Calculated properties

r2SCAN+rVV10 with HSE06 band edges run on MoTe2(0001) (P63/mmc)/Y3TaO7(110) (C2221) finished: barrier height for holes going from MoTe2 to Y3TaO7 = 1.72 eV, barrier height for electrons going from Y3TaO7 to MoTe2 = -2.14 eV
r2SCAN+rVV10 with HSE06 band edges run on P41212 TeO2(100) on Fddd RuAl2(001) finished: barrier height for holes going from TeO2 to RuAl2 = -3.46 eV, barrier height for electrons going from RuAl2 to TeO2 = 0.0701 eV
r2SCAN+rVV10 with HSE06 band edges run on Ba2In2O5(100) (Ima2)/InAs(100) (F-43m) finished: barrier height for holes going from Ba2In2O5 to InAs = -0.606 eV, barrier height for electrons going from InAs to Ba2In2O5 = 1.28 eV
r2SCAN+rVV10 with HSE06 band edges run on P4/nmm BaHBr(001) on Fd-3m Si(111) finished: barrier height for holes going from BaHBr to Si = -1.90 eV, barrier height for electrons going from Si to BaHBr = 1.07 eV
r2SCAN+rVV10 with HSE06 band edges run on BAs(100) (F-43m)/PbBr2(100) (Pnma) finished: barrier height for holes going from BAs to PbBr2 = 2.07 eV, barrier height for electrons going from PbBr2 to BAs = 0.311 eV
r2SCAN+rVV10 with HSE06 band edges run on Sb2Se3(100) (Pnma)/MgSiAs2(101) (I-42d) finished: barrier height for holes going from Sb2Se3 to MgSiAs2 = -0.594 eV, barrier height for electrons going from MgSiAs2 to Sb2Se3 = -1.01 eV
r2SCAN+rVV10 with HSE06 band edges run on WS2(0001) (P63/mmc)/VFeSb(110) (F-43m) finished: barrier height for holes going from WS2 to VFeSb = 0.00271 eV, barrier height for electrons going from VFeSb to WS2 = 0.0618 eV
r2SCAN+rVV10 with HSE06 band edges run on ZrO2(110) (P21/c)/HfZrO4(110) (P-1) [baddeleyite (110)] finished: barrier height for holes going from ZrO2 to HfZrO4 = -0.00845 eV, barrier height for electrons going from HfZrO4 to ZrO2 = -0.175 eV
r2SCAN+rVV10 with HSE06 band edges run on LiRhO2(10-14) (R-3m)/MgS(100) (Fm-3m), fit 2 finished: barrier height for holes going from LiRhO2 to MgS = 0.245 eV, barrier height for electrons going from MgS to LiRhO2 = -0.207 eV
r2SCAN+rVV10 with HSE06 band edges run on GeSe(100) (Pnma)/MoSe2(0001) (P63/mmc), fit 2 finished: barrier height for holes going from GeSe to MoSe2 = 0.414 eV, barrier height for electrons going from MoSe2 to GeSe = 0.345 eV
r2SCAN+rVV10 with HSE06 band edges run on AlGaN2(010) (Pmc21) [wurtzite (10-10)]/BaBiO3(001) (C2/m) finished: barrier height for holes going from AlGaN2 to BaBiO3 = -0.810 eV, barrier height for electrons going from BaBiO3 to AlGaN2 = 2.99 eV
r2SCAN+rVV10 with HSE06 band edges run on HfO2(111) (Fm-3m)/BeSe(111)A (F-43m), fit 2 finished: barrier height for holes going from HfO2 to BeSe = -2.57 eV, barrier height for electrons going from BeSe to HfO2 = -0.477 eV